With HSE06 hybrid DFT, we obtain for an O vacancy with added 2 H near the interface of amorphous SiO2 on amorphous InGaZnO4 (5.6 Å into the amorphous SiO2 from interface 2) (remark: one site in one model; one charge is only metastable; the passivant doesn't stay bonded at the defect; includes a wider rearrangement of the stack; an unsure charge correction; its depth differs with its charge; this method missed its lab check) a transition level above valence band of amorphous InGaZnO4 (+4/+2) of 3.57 eV and a transition level above valence band of amorphous InGaZnO4 (+4/0) of 2.64 eV.